Calculated properties

## clean bixbyite In$_{2}$O$_{3}$(111) surface, etch step *OH + *OH → *O + H2O(g) (H2O forming from OH and a neighbouring OH; once the site has reacted with 2 HBr), 1.78 nm² cell
HSE06-D3(BJ)//r2SCAN+rVV10 results
remark: not checked against measurements; a better way to the gas may need less; the product is barely a minimum
desorption energy E$_{des}$ of the volatile product: 1.16 eV

## GaN, point defect $\mathrm{Hg_{Ga}}$, charge 0, spin 1/2, about Cs symmetry, nucleus: N with 3 Ga at 1.90 to 1.92 Å and 1 Hg at 2.18 Å, 3.59 Å from the atom with the most spin, mean of 2 alike
DD-PBE0 on HSE06 geometries results
isotropic hyperfine parameter A$_{iso}$ of ¹⁴N: 1.21 MHz
dipolar hyperfine coupling T of ¹⁴N (A∥ = A$_{iso}$ + 2T): 3.09 MHz
¹⁴N NQCC: 0.53 MHz
net unpaired spin inside the atomic Voronoi polyhedron: 0.055 electrons

## La$_{2}$O$_{3}$(0001) (hexagonal, hydroxylated, 10.0 OH/nm²), band of the bend of OH bonded to three La (the 3rd highest in wavenumber of 4 such; 3 modes per cell) at the reacting site after the step O-H* + O-HfCl3* → (O)2HfCl2* + HCl (earlier: HfCl4 binds at O-H and loses Cl as HCl), 1.2 nm² cell
rev-vdW-DF2 results
remark: such values missed their lab check in r2SCAN+rVV10; one of several forms of this termination; the product may have lower forms; less sure, as it couples to atoms that were held
ω$_{harm}$ (intensity-weighted mean): 513 cm-1

## rutile O$_{2}$Ti, point defect $\mathrm{Ta_{Ti}}$, charge 0, spin 1/2, about C2v symmetry, nucleus: O with 3 Ti at 1.86 to 2.03 Å, 2.03 Å from the atom with the most spin, mean of 2 alike, the lower in isotropic coupling's size of 2 such
DD-PBE0 on HSE06 geometries results
remark: the defect's images may have set the spin's place
¹⁷O isotropic hyperfine coupling constant: 5.33 MHz
anisotropic ¹⁷O hyperfine coupling constant b (A∥ = a + 2b): -2.42 MHz
net unpaired spin inside the atomic Voronoi polyhedron: 0.012 electrons

## Mo(110) with one threefold-site O atom per two top-layer Mo atoms (2×1 periodicity), O atom (bonded to C and Si; one of 2 alike) of intact adsorbed Si(OEt)4, coverage 0.89 per nm²
r2SCAN ΔSCF on r2SCAN+rVV10 geometries results
remark: its lab check passed, but had no case like this; at best metastable, as a reacted form is lower; the hole is probably overscreened in this small cell
O 1s core-level binding energy (CLBE, Fermi-level reference, aligned to one measured peak): 532.70 eV

## orthorhombic Ag$_{2}$Ca [Imma]
GGA-PBEsol results
remark: not checked against measurements
G/A (ballistic) across (111): 0.538 ×10¹⁵ S/m²
direction-averaged specific Sharvin conductance: 0.502 ×10¹⁵ S/m²

## gaseous MoMeF5, name: pentafluoro(methyl)molybdenum
G0W0@ωB97X-D3(BJ)//ωB97X-D3(BJ) results
remark: not checked against measurements
E$_{B}$ of occupied level 1 (numbered from the HOMO, degenerate levels grouped): 12.0 eV
E$_{B}$ of occupied level 2 (numbered from the HOMO, degenerate levels grouped): 14.3 eV
E$_{B}$ of occupied level 3 (numbered from the HOMO, degenerate levels grouped): 14.4 eV
E$_{B}$ of occupied level 4 (numbered from the HOMO, degenerate levels grouped): 14.7 eV
E$_{B}$ of occupied level 5 (numbered from the HOMO, degenerate levels grouped): 15.2 eV
E$_{B}$ of occupied level 6 (numbered from the HOMO, degenerate levels grouped): 15.6 eV

## amorphous In-Ga-O with In:Ga = 1:1, O atom (bonded to 3 Ga; 3.95 Å from the defect) at interstitial H (charge +1; as a hydroxyl; nearest metals Ga at 2.4 Å, Ga at 2.4 Å, In at 2.8 Å, In at 2.9 Å and Ga at 3.0 Å)
HSE06 on r2SCAN geometries results
remark: such values missed their lab check; a learned potential made the glass; includes a lasting rearrangement of the glass
¹⁷O NMR quadrupolar coupling parameter C_Q: 5.20 MHz

## Ca-doped, O-deficient tetragonal Hf$_{0.25}$Zr$_{0.75}$O$_{2}$ (P42/nmc) with Ca on 3.12% of cation sites and compensating vacancies on 1.56% of O sites, stress-free, one quasi-random Zr24Hf7CaO63 cell
HSE06 on r2SCAN+rVV10 geometries results
remark: not checked against measurements
calculated bandgap energy (counting any defect levels): 5.55 eV

## amorphous indium gallium zinc oxide with an atomic ratio of In:Ga:Zn = 5:1:3, In atom (bonded to 6 O; 3.14 Å from the defect) at interstitial H (charge +1; as a hydroxyl; nearest metals Ga at 2.5 Å, In at 2.6 Å, In at 2.6 Å, In at 2.9 Å and In at 3.1 Å)
r²SCAN results
remark: such values missed their lab check, which had only other elements; a learned potential made the glass
C_Q(¹¹⁵In): -253 MHz
quadrupole asymmetry parameter η: 0.32

## a free-standing (100) film of 6 cation layers cut from polar orthorhombic (Pca21) HfO2, polar axis c, 1×2 cell, bare, doped with 1 Ca for Hf and 1 O vacancy per 51 Å² cell, dopants in the outermost cation layer
r2SCAN+rVV10 results
remark: not checked against measurements; the doped film is only metastable
average bond-vector change from doping in cation layer 1, counting from the doped side: 0.73 Å
average bond-vector change from doping in cation layer 2, counting from the doped side: 0.31 Å
average bond-vector change from doping in cation layer 3, counting from the doped side: 0.10 Å
average bond-vector change from doping in cation layer 4, counting from the doped side: 0.03 Å
average bond-vector change from doping in cation layer 5, counting from the doped side: 0.02 Å
average bond-vector change from doping in cation layer 6, counting from the doped side: 0.01 Å

## bare RuAl(110) surface, ordered monolayer of the thiol C6H6S (R-SH → RS* + ½ H2, R = phenyl), 3.99 molecules per nm², 2 per cell
optB88-vdW on rev-vdW-DF2 geometries results
remark: this kind of calculation missed its lab check; r2SCAN+rVV10's magnetism here may be an artefact; such changes were mostly too negative; noisy by about 0.05 eV; a ring has leant over, and binds through its carbons
work-function modification Δϕ due to the coating: -1.59 eV

## clean (010) face of orthorhombic NiSi (Pnma, shortest axis b), N atom (bonded to 2 C and Hf, and to Ni of the surface) of intact adsorbed HfCp(NMe2)3, coverage 0.44 per nm²
PBEsol ΔSCF on r2SCAN+rVV10 geometries results
remark: its lab check passed, but had no case like this; the thin slab distorts; the surface is metastable, as it has a lower form
N 1s core-level binding energy (CLBE, Fermi-level reference, aligned to one measured peak): 399.02 eV

## rhombohedral LaAlO3 [R-3c], N on O's site next to N on O's site, in its lowest form at each charge
DD-r2SCAN results
remark: rough, as the host's stress is far from linear; the supercell may bias an open shell's anisotropy; not checked against measurements
lowest principal value of the elastic dipole tensor for q = +3, E$_{F}$ = E$_{VBM}$ (positive = expansive): 15.5 eV
elastic dipole tensor, middle principal component, q = +3, E$_{F}$ at VBM, positive if the defect expands the lattice: 20.3 eV
maximum eigenvalue of the elastic dipole tensor P$_{ij}$ for q = +3 and E$_{F}$ = E$_{VBM}$ (positive = expansive): 21.1 eV

## SiH adsorbed on the Si-terminated Mo$_{3}$Si(110) surface pre-covered by 8.9 C nm⁻², 1.35 nm² cell
rev-vdW-DF2 results
remark: the surface itself rearranges; the layer rearranges into a higher form than its reference, and a lower one may exist; may include a further rebuilding of the surface
q$_{ads}$ (Bader): 0.02 e
work-function difference between the surface with and without the adsorbate: 0.04 eV
highest harmonic vibrational frequency of the adsorbate: 2061 cm-1

## stepped Rh(211) with one Rh atom at a depth of 2.2 Å replaced by H, H sits at the side of the vacancy, whose formation is included
r2SCAN+rVV10 on rescaled rev-vdW-DF2 geometries results
remark: the same calculation in rev-vdW-DF2 missed its lab check on pure metals; the slab may have a lower magnetic state
E$_{subst}$(H_Rh) relative to ½ H$_{2}$(g) and Rh(s): 0.84 eV
segregation energy E$_{seg}$ with respect to the same type of site at a depth of 4.5 Å (negative if this site is favoured): -0.94 eV